formula, theory, remark, rate per path of hopping along the step's foot (25 °C) [s⁻¹], rate per path of hopping along the step's foot (100 °C) [s⁻¹], rate per path of hopping along the step's foot (250 °C) [s⁻¹], rate per path of hopping along the step's foot (400 °C) [s⁻¹]
"single adatom of Ru at a step of type A (square microfacet) on Ru(0001), its edge row having Cu in every third site", transition-state theory on r2SCAN+rVV10 with PBEsol's prefactor, this method missed its lab check on barriers; the slab's magnetism may be an artefact; the added element's arrangement is assumed, 1.6e-10, 5.6e-06, 0.84, 620
single Ag adatom at a triangular-microfacet step edge (B step) on the (0001) face of Co, transition-state theory on r2SCAN+rVV10 with RPBE's prefactor, this method missed its lab check on barriers, 2.4e+08, 1.4e+09, 9.8e+09, 2.9e+10
lone Ta adatom at a step of Mo(110) whose edge runs along a close-packed row, transition-state theory on r2SCAN+rVV10, this method missed its lab check on barriers; the slab's magnetism may be an artefact, 37, 5400, 1.5e+06, 3.6e+07
"Rh/Rh(111), single adatom at a B-type step with alternating Rh and Zn edge atoms", transition-state theory on RPBE with PBEsol's prefactor, "the same calculation in r2SCAN+rVV10 missed its lab check on barriers; the adatom is metastable, as it's lower once it enters or rearranges the surface; the added element's arrangement is assumed", 1400, 94000, 1.1e+07, 1.6e+08
"Cu/Cu(100), single adatom at a close-packed step with alternating Cu and Ag edge atoms", transition-state theory on PBEsol with r2SCAN+rVV10's prefactor, "the same calculation in r2SCAN+rVV10 missed its lab check on barriers; the adatom is metastable, as it's lower once it enters or rearranges the surface; the added element's arrangement is assumed", 31000, 1.3e+06, 8.9e+07, 9.4e+08
single Cu adatom at an A step (with a square microfacet) of Ir(111), transition-state theory on PBEsol with r2SCAN+rVV10's prefactor, the same calculation in r2SCAN+rVV10 missed its lab check on barriers, 25, 5000, 2.1e+06, 6e+07
a single Re adatom at an A step (with a square microfacet) of Re(0001), transition-state theory on PBEsol with r2SCAN+rVV10's prefactor, the same calculation in r2SCAN+rVV10 missed its lab check on barriers, 2.3e-07, 0.0016, 36, 9600
"Ag/Ag(111), single adatom at an A-type step", transition-state theory on PBEsol with r2SCAN+rVV10's prefactor, the same calculation in r2SCAN+rVV10 missed its lab check on barriers, 1.5e+07, 1.7e+08, 2.6e+09, 1.2e+10